Simulation summary

Task: estimate the HSE06 result for an O vacancy near the interface of SiO2 on relaxed Si0.5Ge0.5(001) (0.0 Å into the amorphous SiO2 from interface 1) (remark: one site in one model; one charge is only metastable; this method missed its lab check).
Answer: 0/-1 trap level above the Si0.5Ge0.5 valence band edge 3.38 eV, 0/-2 trap level above the Si0.5Ge0.5 valence band edge 2.28 eV and -1/-2 trap level above the Si0.5Ge0.5 valence band edge 1.18 eV